DFT results

At the HSE06 on r2SCAN geometries level, O on As's site at the B core of the 90° Shockley partial in BAs (space group F-43m) (Burgers vector 1/6⟨112⟩, line along ⟨110⟩, glide plane (111), core structure: glide set, with the double-period reconstruction, one defect per 13.5 Å of line) (remark: not checked against measurements; an electronic state is unsure) shows a most stable charge state (at the core, Fermi level at mid-gap) of 1 e, a most stable charge state (in the bulk, Fermi level at mid-gap) of 0.00 e, a transition level above the bulk valence band (+1/0, in the bulk) of 0.44 eV and a transition level above the bulk valence band (0/-1, in the bulk) of 0.98 eV. According to r²SCAN, an excess Ge atom dissolved in P-doped SiO2 glass with P:Si of 1:8 (Fermi level at mid-gap) (remark: not checked against measurements; the glass is a bond-switching model; no lower charge was tried) has a most stable charge state of 0.00 e. According to HSE06 on r2SCAN geometries, Ga-site Cu at a perfect 60° dislocation with Ga core in GaAs (gallium arsenide) (space group F-43m) (Burgers vector 1/2⟨110⟩, line along ⟨110⟩, glide plane (111), core structure: glide set, with a 5/7 ring and a single period, one defect per 16.0 Å of line) (remark: not checked against measurements) has a most stable charge state (at the core, Fermi level at mid-gap) of 0.00 e, a most stable charge state (in the bulk, Fermi level at mid-gap) of -2 e, a transition level above the bulk valence band (0/-2, at the core) of 0.72 eV, a transition level above the bulk valence band (0/-1, in the bulk) of 0.12 eV and a transition level above the bulk valence band (-1/-2, in the bulk) of 0.49 eV. At the HSE06 on r2SCAN geometries level, an extra Bi atom in porous organosilicate glass (SiCOH) with two methyl groups to three Si (Fermi level at mid-gap) (remark: not checked against measurements; the glass is a bond-switching model) shows a most stable charge state of 0.00 e. According to HSE06 on r2SCAN geometries, an interstitial Sn atom in organosilicate glass (SiCOH) with CH3:Si = 1:1 (Fermi level at mid-gap) (remark: not checked against measurements; the glass is a bond-switching model; a higher charge may be more stable; no lower charge was tried) has a most stable charge state of 0.00 e. According to r²SCAN, zirconium interstitial in hydrogenated SiCN glass, 39 at.% hydrogen (Fermi level at mid-gap) (remark: not checked against measurements; the glass is a bond-switching model; no lower charge was tried) has a most stable charge state of 0.00 e. According to HSE06 on r2SCAN geometries, F_i at the In-terminated core of the 30° Shockley partial in InP (indium phosphide) (space group F-43m) (Burgers vector 1/6⟨112⟩, line along ⟨110⟩, glide plane (111), core structure: glide set, with its core atoms paired along the line, one defect per 16.7 Å of line) (remark: not checked against measurements) has a most stable charge state (at the core, Fermi level 65% of the way up the gap) of 1 e, a most stable charge state (in the bulk, Fermi level 65% of the way up the gap) of -1 e and a transition level above the bulk valence band (+1/-1, in the bulk) of 0.38 eV. According to HSE06 on r2SCAN geometries, F on C's site at the Si core of the Lomer edge dislocation in SiC (space group F-43m) (Burgers vector 1/2⟨110⟩, line along ⟨110⟩, glide plane (001), core structure: 5/7 ring, one defect per 12.3 Å of line) (remark: not checked against measurements; the crystal between the cell's cores is strongly sheared) has a most stable charge state (at the core, Fermi level at mid-gap) of 1 e, a most stable charge state (in the bulk, Fermi level at mid-gap) of 2 e, a transition level above the bulk valence band (+3/+1, at the core) of 0.91 eV, a transition level above the bulk valence band (+1/0, at the core) of 1.79 eV, a transition level above the bulk valence band (+3/+2, in the bulk) of 1.09 eV and a transition level above the bulk valence band (+2/+1, in the bulk) of 1.24 eV. At the HSE06 on r2SCAN geometries level, Cd_Zn at an a-type edge threading dislocation in ZnO (zinc oxide) (space group P63mc) (Burgers vector 1/3⟨11-20⟩, line along [0001], glide plane (1-100), core structure: 8 ring, one defect per 10.4 Å of line) (remark: not checked against measurements) shows a most stable charge state (at the core, Fermi level at mid-gap) of 0.00 e and a most stable charge state (in the bulk, Fermi level at mid-gap) of 0.00 e. At the PBEsol on r2SCAN geometries level, an extra W atom in amorphous Si3N4 (Fermi level at mid-gap) (remark: not checked against measurements; a learned potential made the glass; no lower charge was tried; the guest binds to a flaw of the glass in some cells) shows a most stable charge state of 0.00 e. At the HSE06 on r2SCAN geometries level, Mg on Al's site at the perfect basal screw dislocation in AlN (space group P63mc) (Burgers vector 1/3⟨11-20⟩, line along ⟨11-20⟩, core structure: shuffle set, in the middle of a six-membered ring, one defect per 12.4 Å of line) (remark: not checked against measurements) shows a most stable charge state (at the core, Fermi level at mid-gap) of -1 e, a most stable charge state (in the bulk, Fermi level at mid-gap) of -1 e, a transition level above the bulk valence band (+1/0, at the core) of 0.62 eV, a transition level above the bulk valence band (0/-1, at the core) of 1.16 eV and a transition level above the bulk valence band (0/-1, in the bulk) of 0.61 eV. According to PBEsol on r2SCAN geometries, an excess Ca atom dissolved in P-doped SiO2 glass with P:Si of 1:8 (Fermi level at mid-gap) (remark: not checked against measurements; the glass is a bond-switching model; no lower charge was tried) has a most stable charge state of 0.00 e. According to HSE06 on r2SCAN geometries, Ga-site Co at a full basal ⟨a⟩ screw dislocation in GaN (gallium nitride) (space group P63mc) (Burgers vector 1/3⟨11-20⟩, line along ⟨11-20⟩, core structure: shuffle set, in the middle of a six-membered ring, one defect per 12.7 Å of line) (remark: not checked against measurements) has a most stable charge state (at the core, Fermi level at mid-gap) of -1 e, a most stable charge state (in the bulk, Fermi level at mid-gap) of -1 e, a transition level above the bulk valence band (+1/0, at the core) of 0.68 eV, a transition level above the bulk valence band (0/-1, at the core) of 1.30 eV, a transition level above the bulk valence band (+1/0, in the bulk) of 0.08 eV and a transition level above the bulk valence band (0/-1, in the bulk) of 1.48 eV. At the r²SCAN level, an extra Ir atom in amorphous SiO2 with one OH group to six Si (Fermi level at mid-gap) (remark: not checked against measurements; the glass is a bond-switching model) shows a most stable charge state of 0.00 e. At the r²SCAN level, Zn_i in amorphous GeO2 (Fermi level at mid-gap) (remark: not checked against measurements; a learned potential made the glass) shows a most stable charge state of 2 e. At the HSE06 on r2SCAN geometries level, perfect 60° dislocation with an interstitial Ga at its core, in Si (silicon) (space group Fd-3m) (Burgers vector 1/2⟨110⟩, line along ⟨110⟩, glide plane (111), core structure: glide set, with a 5/7 ring and its core atoms paired along the line, one defect per 15.4 Å of line) (remark: not checked against measurements) shows a most stable charge state (at the core, Fermi level at mid-gap) of 1 e and a most stable charge state (in the bulk, Fermi level at mid-gap) of 1 e. At the HSE06 on r2SCAN geometries level, Zn substituting for Ga at the Sb core of a 30° Shockley partial in GaSb (gallium antimonide) (space group F-43m) (Burgers vector 1/6⟨112⟩, line along ⟨110⟩, glide plane (111), core structure: glide set, with its core atoms paired along the line, one defect per 17.3 Å of line) (remark: not checked against measurements; an electronic state is unsure) shows a most stable charge state (at the core, Fermi level at mid-gap) of -1 e and a most stable charge state (in the bulk, Fermi level at mid-gap) of -1 e. According to PBEsol on r2SCAN geometries, Ir_i in amorphous SnO2 (Fermi level at mid-gap) (remark: not checked against measurements; a learned potential made the glass; no lower charge was tried; the cell was lower at charge 0, +1, +2 and +3, which isn't counted; charge or spin leaves the guest in some cells) has a most stable charge state of -1 e. According to r2SCAN+rVV10 on r2SCAN geometries, a single Sn atom inserted into the a-Si:H network at 10 at.% H (Fermi level at mid-gap) (remark: not checked against measurements; a learned potential made the glass; no lower charge was tried) has a most stable charge state of 0.00 e. According to PBEsol on r2SCAN geometries, Ag_i in amorphous La2O3 (Fermi level at mid-gap) (remark: not checked against measurements; a learned potential made the glass) has a most stable charge state of 1 e. At the PBEsol on r2SCAN geometries level, an extra Ir atom in amorphous silicon oxycarbide with 9% C and no H (Fermi level at mid-gap) (remark: not checked against measurements; the glass is a bond-switching model) shows a most stable charge state of 1 e. According to r²SCAN, Al_i in amorphous GeSe2 (Fermi level at mid-gap) (remark: not checked against measurements; a learned potential made the glass; the cell was lower at charge 0, which isn't counted; the guest binds to a flaw of the glass in some cells) has a most stable charge state of 1 e. According to DD-PBE0 on r2SCAN geometries, an extra Ca atom in amorphous ZrO2 (Fermi level at mid-gap) (remark: not checked against measurements; a learned potential made the glass) has a most stable charge state of 2 e. At the DD-PBE0 on r2SCAN geometries level, W_i in amorphous In2O3 (Fermi level at mid-gap) (remark: not checked against measurements; a learned potential made the glass; the cell was lower at charge +4 and +5, which isn't counted) shows a most stable charge state of 6 e. At the PBEsol on r2SCAN geometries level, Mo_i in amorphous ZrO2 (Fermi level at mid-gap) (remark: not checked against measurements; a learned potential made the glass) shows a most stable charge state of 4 e. According to r²SCAN, an extra W atom in porous OSG (SiCOH) with CH3:Si = 2:3 (Fermi level at mid-gap) (remark: not checked against measurements; the glass is a bond-switching model; a higher charge may be more stable; no lower charge was tried) has a most stable charge state of 0.00 e.